Calculated properties

r²SCAN predicts that Mg₂TiGa [P4/mmm, no. 123] has a total magnetic moment per atom of 0.00 Bohr magnetons per atom.
r²SCAN predicts that Ca₂Pt₃O₈ [R3̄m, no. 166] has a mean Ca Bader volume of 12.6 Å3, a mean Pt Bader volume of 13.5 Å3 and a mean O Bader volume of 13.3 Å3.
r2SCAN+rVV10 predicts that Ba2CaYSe4 [P2/m] has a ρλ figure of merit along the worst transport axis of 36.5 ×10⁻¹⁶ Ω m².
r²SCAN predicts that RuRhGaGe [F-43m] has a λ at the reflectance dip of 390 nm and a reflectivity at the dip of 35 %.
r2SCAN+rVV10 predicts that CsPbScCl₆ [P312, no. 149] has a mean Cs Bader volume of 39.4 Å3, a mean Pb Bader volume of 24.5 Å3, a mean Sc Bader volume of 9.7 Å3 and a mean Cl Bader volume of 34.7 Å3.
r²SCAN gives Sc₄O₄Se₃ [Amm2, no. 38] an E_hull of 49 meV per atom, a cohesive energy of 6.07 eV/atom and a ρ of 4.75 g cm⁻³.
r²SCAN gives Y2IrPd [P4/mmm] a mean net atomic charge of Y from Bader analysis of 1.67 e, a mean net atomic charge of Ir from Bader analysis of -1.94 e and a mean net atomic charge of Pd from Bader analysis of -1.40 e.
r²SCAN predicts that Nb₁₀Si₆C [P3̄1m, no. 162] has an average volume per atom of 15.3 Å³ per atom.
r²SCAN gives CaRu₂GaP [I4mm, no. 107] a shear modulus of 59.5 GPa, a Young's modulus E of 152 GPa, a Poisson's ratio (μ) of 0.28, a ρ of 6.69 g cm⁻³, a bulk modulus −V(∂P/∂V) of 113 GPa and a universal anisotropic index of 0.55.
HSE06 gives Na₃PrI₆ [C2, no. 5] (remark: 4f levels left out) a calculated energy gap of 4.05 eV.
r²SCAN predicts that CaLaPd₄Ge₂ [P6̄m2, no. 187] has a spectral extent of optical hyperbolicity of 0.00 eV and a mean imaginary dielectric constant ε₂ due to interband transitions at wavelengths of 800 to 2500 nm of 18.
r²SCAN predicts that BaPt2As2 [P21/m] has an arsenic 4p occupation number per atom of 3.7 and an occupied As 4p band center relative to the Fermi level of -3.93 eV.